Calculations on the Cl_O defect in a-In-Ga-Zn-O with a cation ratio of In:Ga:Zn = 10:1:1 (E_F at the CBM, chemical potentials referenced to ½Cl2 and ½O2) with HISS (remark: a learned potential made the glass; not checked against measurements; some sites trap no further electrons) yield a SD of E_form over sites (charge state +1) of 0.81 eV. Calculations on an O vacancy capturing one H in amorphous In-Sn-O (In:Sn = 1:1) (E_F at the CBM, chemical potentials referenced to ½O2 and ½H2) with HSE06 (remark: a learned potential made the glass; not checked against measurements) yield a SD of E_form over sites (charge state +1) of 0.44 eV. With DD-PBE0, we obtain for Cl on O's site in amorphous In-Ga-Zn oxide (In:Ga:Zn = 3:2:1) (Fermi level at the conduction band minimum, against ½Cl2 and ½O2) (remark: a learned potential made the glass; not checked against measurements) a SD of E_form over sites (charge state +1) of 0.56 eV. Calculations on an O vacancy capturing one H in amorphous In-La-O (In:La = 5:1) (E_F at the CBM, chemical potentials referenced to ½O2 and ½H2) with DD-PBE0 (remark: a learned potential made the glass; not checked against measurements) yield a SD of E_form over sites (charge state +1) of 0.28 eV.